β-ZrF<sub>4</sub>(100) bearing one additional ZrF<sub>4</sub> unit, added Zr atom (originally bonded to 6 F) carrying 1 H (the surface has 1 F fewer), lateral cell area of 1.54 nm² / r²SCAN+rVV10 / Bader charge of the Zr atom 2.74 e / outward displacement of the Zr atom -0.06 Å / length of the Zr atom's shortest bond to the surface 2.09 Å / number of the Zr atom's remaining bonds to the surface 3
a-ZrF<sub>4</sub>, top Zr atom (originally bonded to 6 F) carrying 2 CO, lateral cell area of 1.39 nm² / r²SCAN+rVV10 (remark: one site of one small amorphous model) / Bader charge of the Zr atom 2.86 e / total Bader charge of the ligands 0.12 e / outward displacement of the Zr atom 0.06 Å / length of the Zr atom's shortest bond to the surface 2.04 Å / number of the Zr atom's remaining bonds to the surface 5
ordered Ga<sub>0.875</sub>Al<sub>0.125</sub>As (No. 216), substitutional Zr on the Al site (ZrAl), chemically ordered alloy / DFT-r2SCAN / Bader charge of the Zr atom (defect charge +1) 1.78 e / Bader charge of the Zr atom (defect charge 0) 1.60 e